{"compound": "GaSb/CdxMg1−xSe (x = 0.9375) (substrate: GaSb(110))", "method": "HSE06 + SOC", "hole barrier from the first layer into the second [eV]": 1.552, "computed first layer's gap [eV]": 0.593, "computed second layer's gap [eV]": 1.498}
{"compound": "germanium (Ge)", "space_group": "Fd-3m, No. 227", "method": "dielectric-dependent hybrid r2SCAN", "computed band gap with spin-orbit coupling [eV]": 0.64}
{"compound": "GeI2/MoTe2 vdW heterojunction", "method": "r2SCAN+rVV10", "binding energy [meV/Å²]": 13.14, "spacing [Å]": 3.796, "interface dipole [eV]": -0.056}
{"compound": "hexagonal Nb3S4(10-10)/monoclinic TiS3(10-1) stack", "method": "r2SCAN+rVV10", "remark": "this method failed a lab check: work of separation", "work of separation [J/m²]": 1.51}
{"compound": "SnS2/WSeTe vdW heterojunction", "method": "r2SCAN+rVV10 with HSE06 band edges", "remark": "unreliable, as it has next to no gap", "electron barrier from the lower sheet into the upper [eV]": -1.502}
{"compound": "monoclinic As2Te3(201)/monoclinic XeF3(010) heterointerface", "method": "r2SCAN+rVV10 with HSE06 band edges", "valence offset (film less substrate) [eV]": 3.69, "conduction offset (film less substrate) [eV]": 0.13}
{"compound": "tetragonal HfO2(001)/tetragonal RuIn3(001) heterointerface", "method": "r2SCAN+rVV10 with HSE06 band edges", "valence offset (film less substrate) [eV]": -4.73, "conduction offset (film less substrate) [eV]": 1.01}
{"compound": "cubic FeS2(100)/tetragonal Ca2ZnN2(001) heterointerface", "method": "r2SCAN+rVV10 with HSE06 band edges", "valence offset (film less substrate) [eV]": -1.64, "conduction offset (film less substrate) [eV]": -1.00}
{"compound": "film of a-Be0.7Ta0.3O1.45 on 4H-SiC", "method": "r2SCAN", "remark": "a learned potential made the glass", "insulator density [g/cm³]": 4.986, "insulator's optical permittivity": 3.233}
{"compound": "rhombohedral InSe(0001)/hexagonal MoS2(0001) stack", "method": "r2SCAN+rVV10", "work of separation [J/m²]": 0.24, "shortest distance across [Å]": 3.38, "interface dipole [eV]": 0.03}
{"compound": "F-43m GaAs(110) on I-42d ZnSiAs2(110)", "method": "r2SCAN+rVV10", "remark": "not checked against measurements", "valence offset (film less substrate) [eV]": 0.09, "conduction offset (film less substrate) [eV]": -0.31}
{"compound": "cubic InAs(110)/cubic ZrO2(110) heterointerface", "method": "r2SCAN+rVV10 with HSE06 band edges", "valence offset (film less substrate) [eV]": 2.86, "conduction offset (film less substrate) [eV]": -1.84}
{"compound": "hexagonal Ti3Se4(10-10)/cubic AgBr(110) stack", "method": "r2SCAN+rVV10", "remark": "this method failed a lab check: work of separation", "work of separation [J/m²]": 1.07}
{"compound": "WGe2 on H-terminated diamond(001)", "method": "r2SCAN with HSE06 band edges", "remark": "this method failed its lab check", "electron barrier [eV]": 4.95, "hole barrier [eV]": 0.35}
{"compound": "chalcopyrite AgInTe2(001)/orthorhombic KAs(001) heterointerface", "method": "r2SCAN+rVV10 with HSE06 band edges", "valence offset (film less substrate) [eV]": -0.53, "conduction offset (film less substrate) [eV]": -1.08}
{"compound": "C15 PrMg2(100)/tetragonal BaO2(001) stack", "method": "r2SCAN+rVV10", "shortest distance across [Å]": 1.93, "interface dipole [eV]": 1.20}